Calculated properties

| formula | symmetry | system | functional | result |
|---|---|---|---|---|
| monoclinic ordered Ge0.25Si0.75 | Cm, no. 8 | uniaxially strained by +1% along [001] | MACE-MPA-0 (machine-learned potential) | energy relative to the unstrained cell 0.625 meV/atom; uniaxial stress, positive in tension 0.904 GPa |
| VOBr | - | atomically thin sheet, -0.75% equibiaxial in-plane strain | MACE-MPA-0 (machine-learned potential) | energy relative to the unstrained cell 1.106 meV/atom; mean in-plane stress, positive in tension -1.050 N/m |